Relaxed structures from a DFT study of the reaction SiH2Cl2* → SiHCl2* + H* on Ni-terminated δ-Ni2Si(100) (axes b < a < c) precovered with 5.7 Cl per nm²

They can include metastable forms and reference structures, such as a clean host or a free molecule. Learned potentials proposed many of the starting structures, and made any amorphous part.

A slab (Cl6Ni48Si24), relaxed in rev-vdW-DF2 with the first 32 atoms held:
78
Lattice="10.2355 0 0 -0.551 10.2207 0 0 0 22.5" pbc="T T F"
Ni 0.311 1.679 6
Ni 7.85 4.234 6
Ni 5.154 6.789 6
Ni 2.457 9.344 6
Ni 4.737 0.949 6.646
Ni 2.041 3.504 6.646
Ni 9.58 6.059 6.646
Ni 6.883 8.614 6.646
Si 9.008 0.055 6.872
Si 6.311 2.61 6.872
Si 3.615 5.165 6.872
Si 0.918 7.72 6.872
Si 2.542 1.332 7.232
Si -0.155 3.887 7.232
Si 7.384 6.443 7.232
Si 4.687 8.998 7.232
Ni 8.507 2.226 7.459
Ni 5.81 4.782 7.459
Ni 3.114 7.337 7.459
Ni 0.417 9.892 7.459
Ni 6.777 0.401 8.104
Ni 4.081 2.956 8.104
Ni 1.384 5.511 8.104
Ni 8.923 8.067 8.104
Ni 0.762 2.154 8.508
Ni 8.3 4.709 8.508
Ni 5.604 7.264 8.508
Ni 2.907 9.819 8.508
Ni 9.268 0.329 9.154
Ni 6.571 2.884 9.154
Ni 3.874 5.439 9.154
Ni 1.178 7.994 9.154
Si 4.983 1.216 9.287
Si 2.292 3.769 9.309
Si 9.831 6.324 9.307
Si 7.137 8.874 9.286
Si 8.754 2.486 9.767
Si 6.044 5.04 9.782
Si 3.359 7.595 9.764
Si 0.663 10.139 9.781
Ni 2.785 1.587 9.906
Ni 0.082 4.138 9.91
Ni 7.625 6.699 9.906
Ni 4.936 9.261 9.901
Ni 1.787 5.937 10.495
Ni 7.215 0.863 10.565
Ni 4.49 3.436 10.573
Ni 9.38 8.502 10.573
Ni 0.311 1.685 11.057
Ni 7.857 4.234 11.058
Ni 5.222 6.824 11.075
Ni 2.488 9.413 11.076
Ni 4.739 0.939 11.526
Ni 2.032 3.422 11.546
Ni 9.5 6.047 11.545
Ni 6.874 8.615 11.525
Si 8.973 0.028 11.918
Si 6.287 2.573 11.918
Si 3.531 5.104 12.048
Si 0.865 7.634 12.045
Si -0.171 3.87 12.228
Ni 3.081 7.3 12.153
Si 2.525 1.275 12.273
Si 7.329 6.421 12.273
Si 4.665 8.971 12.251
Ni 5.77 4.743 12.377
Ni 0.381 9.85 12.38
Ni 8.497 2.215 12.464
Ni 1.349 5.475 12.809
Ni 6.806 0.429 13.02
Ni 4.122 2.952 13.029
Ni 8.923 8.104 13.029
Cl 2.914 1.645 14.442
Cl 7.673 6.833 14.441
Cl 4.988 9.322 14.418
Cl 5.282 4.248 14.529
Cl -0.087 9.334 14.53
Cl 7.987 1.673 14.561
